Crystal	Symmetry	Case	Functional	Remark	Result
MnNiCl2I2	Cm	free-standing 2D crystal, layer count 2	rev-vdW-DF2	-	cleavage energy 0.25 J m-2
ZnI2	P4_2/nmc	free-standing 2D crystal, layer count 2	rVV10	-	ionization potential 5.98 eV
CaZn4Pd	Cmmm	-	PBE	-	volume per atom 17.8 Å³ per atom
ordered InP0.4As0.6	Cm	Pb_In (next to 3 As and 1 P), on 1 of 15 sublattice sites	PBE	-	cell parameter a 7.485 Å; b-axis length 21.68 Å; c lattice constant 4.330 Å; ⟨d⟩ from the doped site to its 4 NNs 2.783 Å; atomic volume change ΔΩ/Ω0 1.539 %
GeSe2	I-42d	(110) face, t_film = 6.4 Å	PBE	-	E_vac − E_CBM 4.42 eV
Cs3P2Br9	P-3m1	-	r2SCAN	-	formation energy from the elements -1.25 eV/atom
ordered MgS0.6Se0.4	R3m	(11-20) face, t_film = 4.1 Å	PBE+D3(BJ)	doubtful: it includes the strain energy of another functional's geometry	γ_surf 0.61 J m-2
SrAg4PbO4	C2	P substituting for O (3-fold site), 1 in 12	r2SCAN+rVV10	doubtful: it includes the strain energy of another functional's geometry	substitution energy E_sub 2.95 eV
CoNiGeSi	Pmm2	(110) face, t_film = 4.4 Å	PBEsol	-	density of states within about 0.2 eV of the Fermi energy 0.944 states/eV per atom
YAgTe2	P-421m	(100) surface, 3.5 Å film	PBEsol	-	average nearest-neighbor distance ⟨dNN⟩ 2.722 Å; extent of the slab's atomic coordinates along the surface normal 2.966 Å; shortest interatomic distance d_min 2.603 Å
ordered Zn0.2Cd0.8S0.2Se0.4Te0.4	Cm	-	PBE	-	average distance between Zn and its 4 nearest neighbours 2.507 Å; average distance between Cd and its 4 nearest neighbours 2.746 Å
HfNbS4	P-3m1	vanadium substitutional on Nb, on 1 of 4 sublattice sites	PET-OMat-S (machine-learned potential)	doubtful: it includes the strain energy of another functional's geometry	substitution energy E_sub 0.50 eV
In4TeSe2S	R3m	neutral S-on-In antisite (site 1 of 4), 32-atom cell	PBE+D3(BJ)	-	average outward breathing displacement of the defect's nearest neighbours 0.003 Å; maximum atomic displacement in the host lattice 0.701 Å
GeSc2SeTe3	Imm2	(010) face, t_film = 14.5 Å	r2SCAN+rVV10	-	γ_surf 0.46 J m-2
NbSe2	P6_3/mmc	-	PET-MAD-S 1.6 (machine-learned potential)	doubtful: it includes the strain energy of another functional's geometry	formation energy from the elements -0.96 eV/atom
Sr2ZrTiO6	P4mm	-	PBE	-	largest normal-mode wavenumber at the simulation cell's Brillouin-zone center 780.8 cm⁻¹